{"compound": "Sn2Pb2SeS5", "system": "2D slab", "method": "DFT-LDA", "mixing enthalpy ΔH_mix with respect to PbSnSe3 and PbSnS3 in the same 2D structure [meV per atom]": 10.40}